Simulation summary

| Crystal | Symmetry | System | Theory | Remark | Formation energy E_f [eV] |
|---|---|---|---|---|---|
| MgZn₅S₄Se₂ | P3m1, no. 156 | neutral Zn vacancy (site 5 of 5), 36-atom supercell, elemental reference states | r²SCAN | - | 4.6 |
| rock-salt zirconium(III) nitride | - | neutral Zr vacancy, N-rich limit, 32-atom supercell | GGA-PBEsol | doubtful | -0.2 |
| InGa₆P₇ | R3, no. 146 | neutral antisite P on the Ga sublattice (site 1 of 2), 28-atom supercell, elemental reference states | GGA-PBEsol | - | 2.7 |
| Co₅Se₈ | I4̄m2, no. 119 | neutral antisite Se on the Co sublattice (4-fold site), Se-rich limit, 26-atom supercell | r²SCAN | - | 1.2 |
| K₃CrH₆ | Fm3̄m, no. 225 | neutral Cr self-interstitial, 40-atom supercell, elemental reference states | AM05 | doubtful: it includes the strain energy of another functional's geometry | 3.9 |
| BaAgGa3 | I4mm | neutral Ga-on-Ag antisite, 25-atom cell, from the pure elements | PET-OMat-S (machine-learned potential) | - | -0.4 |
| Cr₂Pd₉Sb | P4/mmm, no. 123 | neutral C in an interstitial position, 24-atom supercell, elemental reference states | HSE | doubtful: it includes the strain energy of another functional's geometry | 1.3 |
| ordered Ta₀.₅Nb₀.₅Pt₇ | P4/mmm, no. 123 | neutral Pt vacancy (site 5 of 5), 32-atom supercell, elemental reference states | SCAN | doubtful: it includes the strain energy of another functional's geometry | 1.5 |